According to r2SCAN, a regular Ge-Ge bond with 2 added H in the interfacial region of GeO₂ on Ge(001) (at a depth of 1.1 Å in the Ge from interface 1) (remark: one site in one model; not checked against measurements) has a binding energy (positive if bound) relative to 2 separate atoms of interstitial H 6.3 Å into the Ge (Fermi level at the VBM of Ge) of 2.32 eV, a binding energy (positive if bound) relative to 2 separate atoms of interstitial H 6.3 Å into the Ge (Fermi level at mid-gap of Ge) of 2.58 eV and a binding energy (positive if bound) relative to 2 separate atoms of interstitial H 6.3 Å into the Ge (Fermi level at the CBM of Ge) of 2.46 eV.